{"formula": "beta-Ga2O3", "case": "Rh dopant on a Ga site (Rh_Ga), charge +2, spin 1, on the Ga site with 6 O at a mean 2.00 Å, about Cs symmetry, nucleus: Ga with 6 O at 1.91 to 2.10 Å, 3.12 Å from the atom with the most spin, mean of 2 alike", "xc": "HSE06", "remark": "the isotropic part lacks core polarization", "smallest-magnitude principal value of the ⁶⁹Ga hyperfine tensor [MHz]": -10.8, "⁶⁹Ga principal hyperfine coupling constant (second largest in magnitude) [MHz]": -11.8, "principal value of A(⁶⁹Ga) with the greatest magnitude [MHz]": -11.9}